Calculated properties

According to r2SCAN, on the structure from HSEsol, KCuThS3 [Cmcm] has an ion-clamped dielectric constant from the r2SCAN meta-GGA of 5.20.
According to r2SCAN, on the structure from r2SCAN, Y2TaReN6 [C2] has an ion-clamped dielectric constant from the r2SCAN meta-GGA of 6.51.
According to r2SCAN, on the structure from r2SCAN+rVV10, Tl2SeO4 [P-3m1] has an ion-clamped dielectric constant from the r2SCAN meta-GGA of 4.03.
At the r2SCAN, on the structure from r2SCAN+rVV10 level, Y3O3ICl2 [C2/m] shows an ion-clamped dielectric constant from the r2SCAN meta-GGA of 3.77.
According to r2SCAN, on the structure from r2SCAN, radium azide (Ra(N3)2) [C2/m] has an ion-clamped dielectric constant from the r2SCAN meta-GGA of 2.76.
At the r2SCAN, on the structure from r2SCAN+rVV10 level, lithium boron nitride (Li3BN2) [C2/m] shows an ion-clamped dielectric constant from the r2SCAN meta-GGA of 3.63.
According to r2SCAN, on the structure from r2SCAN+rVV10, thallium vanadium sulfide (Tl3VS4) [I-43m] has an ion-clamped dielectric constant from the r2SCAN meta-GGA of 7.46.
At the r2SCAN, on the structure from HSE06 level, Sr9P5N12 [C2/m] shows an ion-clamped dielectric constant from the r2SCAN meta-GGA of 5.07.
According to r2SCAN, on the structure from r2SCAN, AgB5S8 [Imm2] has an ion-clamped dielectric constant from the r2SCAN meta-GGA of 6.75.
According to r2SCAN, on the structure from r2SCANh, RbIn5S8 [C2/m] has an ion-clamped dielectric constant from the r2SCAN meta-GGA of 6.14.
According to r2SCAN, on the structure from r2SCAN, chalcopyrite zinc silicon arsenide has an ion-clamped dielectric constant from the r2SCAN meta-GGA of 11.02. As measured, it has an electronic permittivity of 10.308 (in the basal plane).
According to r2SCAN, on the structure from r2SCAN, wurtzite aluminum phosphide [P63mc] has an ion-clamped dielectric constant from the r2SCAN meta-GGA of 7.37. In the lab, AlP (F-43m) shows an electronic permittivity of 7.54.